Calculated properties

crystal & symmetry & theory & remark & static dielectric constant κ \\
\hline
monoclinic MgAg2SiS2Se2 & #5 & PBEsol & doubtful & 9.2 \\